compound	space group	case	functional	remark	result	experiment
Ca6In2O	Fm-3m	-	SevenNet-0 (machine-learned potential)	-	volume 29 Å³ per atom	-
ordered CdS0.4Te0.6	R-3m	-	DFT (r2SCAN)	-	density 6.722 g/cm³; mean distance to the nearest neighbour 2.882 Å; lattice constant a 4.121 Å; lattice constant c 50.85 Å; mean distance from the Cd site to its 6 nearest neighbours 2.924 Å	-
Sc2TeSe	P4/mmm	-	HSE12	-	volume 23 Å³ per atom	-
Ti5In	Cmmm	uniaxially strained by +1.5% along [010], zero transverse strain	DFT (r2SCAN)	-	density of states within about 0.2 eV of the Fermi level 1.287 states/eV per atom	-
ordered Hf0.5Zr0.5O2	P-4m2	(001) in-plane biaxial strain of +2.4%	HSE06@PBE	-	calculated smallest direct gap 5.894 eV	-
CaBi2HfO6	R3	-	DFT-PBEsol	-	energy of formation -2.4 eV per atom	-
Sc4BiS3	I4/mmm	-2% uniaxial deformation along [110]	DFT (r2SCAN)	-	volume 20 Å³ per atom	-
BaSrCu2S2F2	P4mm	-	DFT-PBEsol	-	volume 17 Å³ per atom	-
Ti5Fe4Ni	P4/mmm	-	SevenNet-0 (machine-learned potential)	-	energy of formation -0.5 eV per atom	-
PuB12	Fm-3m	+1% uniaxial deformation along [001]	DFT-PBEsol	-	density 6.047 g/cm³; mean distance to the nearest neighbour 1.782 Å; shortest distance from B to its first shell of neighbours 1.700 Å; longest distance from B to its first shell of neighbours 1.779 Å; mean transverse strain -0.185 %	unstrained PuB12 (fcc, Fm-3m): density 5.842 g/cm³
Zr2Si	Pnma	-	DFT (r2SCAN)	-	energy of formation -0.7 eV per atom	Zr2Si (CuAl2 type, I4/mcm): formation enthalpy -50 kcal/mol (298 K)
MnCo2Al	Pm-3m	-	r2SCAN+rVV10	-	net moment 1.1 μB per atom	MnCo2Al (B2, Pm-3m): saturation moment per atom 0.72 μB (film, 298 K, Brillouin light scattering)
Hf2InTe4	P2/m	+1% uniaxial strain along [010]	hybrid DFT (HSE06)	-	calculated band gap 0.0 eV	-
CsCl-type MnPd	-	(001) in-plane biaxial strain of -1.2%	DFT (r2SCAN)	not the ground state; doubtful	energy relative to the unstrained cell -5.616 meV/atom	-
NiCu6Ge	P-6m2	-	MS1	-	density of states within about 0.2 eV of the Fermi level 0.352 states/eV per atom	-
Co3Ge2Te2	R-3m	-	DFT-PBEsol	-	density of states within about 0.2 eV of the Fermi level 1.004 states/eV per atom; spin polarisation near the Fermi level -26.57 %; largest spin moment on one atom 0.185 μB	-